DFT results

Si4TiW(110) slab (F222, #22), 4.0 Å film by DFT (LDA) => density of states within about 0.2 eV of the Fermi energy 0.603 states/eV per atom